- Sn2CGe (R3m), +2% uniaxial strain along [1-100]: DFT-LDA near-Fermi-level density of states (DOS, window half-width ≈ 0.2 eV) 0.165 states/eV per atom, average Fermi velocity 4.228 10⁵ m/s, total energy per atom referenced to zero strain 2.342 meV per atom, uniaxial stress (+ tensile, − compressive) 1.752 GPa
- PtCu (Pm-3m), at 12 GPa: r²SCAN near-Fermi-level density of states (DOS, window half-width ≈ 0.2 eV) 0.954 states/eV per atom, average Fermi velocity 3.399 10⁵ m/s
- trigonal gold chromium selenide (AuCrSe2) (P-3m1, #164): GGA-PBEsol near-Fermi-level density of states (DOS, window half-width ≈ 0.2 eV) 0.260 states/eV per atom, average Fermi velocity 3.810 10⁵ m/s, near-EF spin polarization 40.15 %, largest local magnetic moment (spin contribution) 2.926 μ_B
- MoPt2-type CrNi2: GGA-PBE near-Fermi-level density of states (DOS, window half-width ≈ 0.2 eV) 0.937 states/eV per atom, average Fermi velocity 2.831 10⁵ m/s